amorphous InGaZnO4 of low density (4.75 g/cm³), O atom (bonded to 1 In and 2 Ga at 1.86 to 2.05 Å), defect-free, quenched sample 1 by r²SCAN with semicore states (remark: such values missed their lab check; a learned potential made the glass) → ¹⁷O quadrupolar coupling constant C_Q 5.94 MHz
NH<sub>2</sub>/NH-terminated β-Si<sub>3</sub>N<sub>4</sub>(0001) with 6.0 NH<sub>2</sub> nm⁻² and 6.0 NH nm⁻², Al atom (in C2H6Al; bonded to 2 C, and to 3 N of the surface) of the adsorbed product of the step N-H* + AlMe3 → N-AlMe2* + CH4, adsorbate coverage of 0.67 per nm² by HSE06 ΔSCF on r²SCAN+rVV10 geometries (remark: not checked against measurements; the product may have lower forms) → Al 2p3/2 binding energy shift relative to Al bonded to 3 C in gas-phase trimethylaluminum -2.68 eV